First-principles data

compound & space group & functional & result \\
\hline
willemite-II Si3N4 & I-43d & revPBE+D3(BJ) & lowest ω$_{opt}$(Γ) (< 0 if imaginary) 269.9 cm^-1 \\
2H-WTe$_{2}$ & - & r2SCAN+rVV10 & incompressibility 40 GPa \\